compound & symmetry & case & functional & remark & result & measured \\
\hline
NbAs & I41md & +2% biaxial strain in the (110) plane, other dimensions held & PBEsol & - & lowest q = 0 optical phonon frequency ν_opt (minus sign if imaginary) 142.0 cm-1 & - \\
CoGe2 & Fm-3m & on the lattice of CoSi2 & PBEsol & - & lowest q = 0 optical phonon frequency ν_opt (minus sign if imaginary) 254.8 cm-1 & - \\
BaCaTi2O6 & R3 & - & r²SCAN & - & density 4.669 g/cm3; nearest-neighbor distance averaged over all atoms 2.004 Å; a 5.365 Å; unit cell dimension c 15.80 Å; average distance between Ca and its 6 nearest neighbours 2.366 Å; average distance between Ba and its 6 nearest neighbours 2.695 Å & - \\
KCuInGaTe₄ & I-4 & - & PBEsol & without LO-TO splitting & highest phonon wavenumber at q = 0 (without LO–TO splitting) 212 cm-1 & - \\
ordered In₀.₅Ga₀.₅VO₄ & C2/m & - & r²SCAN & - & density 4.602 g/cm3; nearest-neighbor distance averaged over all atoms 1.761 Å; a 8.346 Å; cell length b 5.646 Å; unit cell dimension c 6.347 Å; cell angle beta (conventional cell) 90.03 deg & - \\
AgSnI₃ & P1 & - & WC & doubtful & formation energy per atom -0.61 eV per atom & - \\
NbP₂ & C2/m & (001)-plane biaxial strain: +1% & r²SCAN & - & longest P–neighbour distance in the first coordination sphere 2.936 Å; strain component in the direction normal to (001) -0.656 % & - \\
ordered W₀.₅Mo₂.₅Nb & I4/mmm & - & r²SCAN & - & near-Fermi-level density of states (DOS, window half-width ≈ 0.2 eV) 0.454 states/eV per atom & - \\
Sb2S2Se & R-3m & -2.25% biaxial strain in the (0001) plane & r2SCAN+D3(BJ) & - & volume 24.6 Å3/atom & - \\
Zn₂Cd₃HgO₆ & P1 & - & PBEsol & - & average distance between Hg and its 4 nearest neighbours 2.258 Å & - \\
Ta₂HfSi₆ & C222 & - & PET-OMat-S (machine-learned potential) & - & isotropic shear modulus μ (Hill approximation) 114.1 GPa; modulus of elasticity (Hill average) 278.8 GPa; polycrystalline Poisson's ratio ν (Hill average) 0.222; longitudinal wave speed c_L in a polycrystal 6.086 km/s; S-wave velocity of the polycrystalline material 3.640 km/s; Debye characteristic temperature from elastic data 484.3 K & - \\
Cd₂PtO₄ & Pbam & - & r²SCAN & - & effective mass of electrons 0.27 m0 & - \\
Mg2ZrRh4Ge & P4/mmm & - & HSE06 & - & formation energy per atom -0.94 eV per atom & - \\
alpha-AgGaO₂ & - & +3% [1-100] uniaxial strain, lateral dimensions fixed & BEEF-vdW & - & ΔE vs. the undeformed cell 6.654 meV per atom; σ_uniaxial (tensile > 0) 5.648 GPa & - \\
Ag₂NiO₂ & R-3m & - & r²SCAN & without LO-TO splitting & highest phonon wavenumber at q = 0 (without LO–TO splitting) 469 cm-1 & - \\
ScGaAlN3 & P3m1 & +1% uniaxial strain along [1-100] & r²SCAN & - & mean lateral strain ε_lat -0.220 % & - \\
V2GaC & R3m & on the lattice of Ta2GaC & vdW-DF2 & - & near-Fermi-level density of states (DOS, window half-width ≈ 0.2 eV) 0.907 states/eV per atom; average Fermi velocity 2.036 10⁵ m/s & - \\
AlSiO3 & P-31m & - & rMS-RPBEl & - & effective mass of electrons 1.19 m0 & - \\
AgCuTl₂Se₄ & I-42m & - & PBEsol & - & Debye characteristic temperature from elastic data 165.9 K & - \\
Sr₅MgSe₄S₂ & C2/m & - & r²SCAN & doubtful: the cell and its end members may not have kept one structure & Sr₅MgS₆–Sr₅MgSe₆ mixing energy (C2/m endmembers as reference) 7.071 meV per atom & - \\
BaAg2Sn3 & P6/mmm & - & HSEsol & - & calculated electronic band gap 0.00 eV & - \\
RbCdAlBr6 & P312 & - & PBEsol & - & elastic stiffness coefficient c33 14.84 GPa; elastic stiffness coefficient c44 5.69 GPa; polycrystalline Poisson's ratio ν (Hill average) 0.325; longitudinal wave speed c_L in a polycrystal 2.470 km/s; S-wave velocity of the polycrystalline material 1.257 km/s; Debye characteristic temperature from elastic data 129.3 K & - \\
Ti₈CO & Fm-3m & - & MACE-MPA-0 (machine-learned potential) & - & K_0 148 GPa & - \\
FeCoNi2 & P4/mmm & +2% biaxial strain in the (001) plane & MACE-MPA-0 (machine-learned potential) & - & lowest q = 0 optical phonon frequency ν_opt (minus sign if imaginary) 173.2 cm-1 & - \\
ZrCuSn & P6₃mc & - & LDA & without LO-TO splitting & highest phonon wavenumber at q = 0 (without LO–TO splitting) 220 cm-1 & - \\
Al₂S₃ & C2/m & - & PBEsol & - & lowest q = 0 optical phonon frequency ν_opt (minus sign if imaginary) 107.4 cm-1; mean phonon thermal conductivity κ_ph at a temperature of 300 K 3.162 W/(m K); lattice thermal conductivity (κ_xx + κ_yy + κ_zz)/3 at 300 K with one isotope per element 3.167 W/(m K) & - \\
ordered In₀.₂₅Al₀.₇₅P₀.₇₅As₀.₂₅ & R3m & - & r²SCAN & - & volume 22.4 Å3/atom & - \\
MnCo2Al3 & P4/mmm & - & r²SCAN & doubtful & volume 12.0 Å3/atom & - \\
Cs₂LiBiCl₆ & Fm-3m & - & SCAN+rVV10 & - & volume 28.8 Å3/atom & - \\
LuScSe2BrCl & Pmm2 & on the lattice of LuScS2BrCl & rVV10 & without LO-TO splitting & highest phonon wavenumber at q = 0 (without LO–TO splitting) 287 cm-1 & - \\
ordered Sn₂.₅Ge₀.₅Si₂C & Cm & (001)-plane biaxial strain: -2% & r²SCAN & - & a 6.734 Å; cell length b 11.53 Å; unit cell dimension c 6.912 Å; density 5.261 g/cm3; nearest-neighbor distance averaged over all atoms 2.154 Å; shortest center-to-vertex distance in the Ge coordination polyhedron 2.107 Å & - \\
Ag₂GeS₃ & Cc & - & optPBE-vdW & - & formation energy per atom -0.31 eV per atom & Ag2GeS3 (Cmc21): formation enthalpy = -198 kJ/mol (298 K, EMF) \\